First-principles data

Compound  Symmetry  System  Method  Remark  ΔE_sub [eV]
Cu4ZnAl  C2/m, monoclinic  gallium substituting for zinc, 1 out of 6  HSE06  -  -0.14
PdGeS2Se  C2/m  P substituting for S (2-fold site), 1 in 12  HSE06  doubtful: it includes the strain energy of another functional's geometry  1.65
RbLiCl2  Cmcm, orthorhombic  selenium substituting for chlorine (4-fold site), 1 out of 24  r²SCAN  -  3.21
fluorite-type PtSn2  Fm-3m, cubic  cobalt substituting for tin, 1 out of 16  PBEsol  doubtful  1.62
Hf2Nb2In  I4/mmm, tetragonal  aluminum substituting for indium, 1 out of 5  vdW-DF2  doubtful: it includes the strain energy of another functional's geometry  -0.55
HgP2  P43212  Pb substituting for P (next to 2 P), 1 in 32  r²SCAN  -  1.33
aluminum selenide (Al2Se3)  I4_1md, tetragonal  zinc substituting for aluminum, 1 out of 16  PBEsol  -  1.66
Hf2Ti2S5Se3  P3m1, trigonal  niobium substituting for hafnium (site 1 of 2), 1 out of 8  PBEsol  doubtful: it includes the strain energy of another functional's geometry  1.59
α-tantalum hemicarbide  -  bismuth substituting for tantalum, 1 out of 18  HSE06  -  5.87
Sc3Pd2In4  P3  Lu substituting for Sc, 1 in 9  HSE06  -  -0.06
TaCoSi  F-43m, cubic  vanadium substituting for tantalum, 1 out of 8  r²SCAN  -  0.40
Ba2ScP2  C2/c, monoclinic  carbon substituting for phosphorus, 1 out of 12  PET-OMAD-S (machine-learned potential)  -  2.81